First-principles data

HSE06 hybrid DFT gives melt-quenched amorphous Al$_{0.42}$Si$_{0.36}$Y$_{0.15}$Ti$_{0.07}$O$_{1.025}$N$_{0.46}$ (remark: a learned potential made the glass) a theoretical bandgap with tail states of 3.648 eV.